Simulation summary

compound, symmetry, case, method, WF [eV]
Li2GaPTe, P4/mmm, "(110) surface, 5.1-Å-thick slab", DFT-PBE, 5.01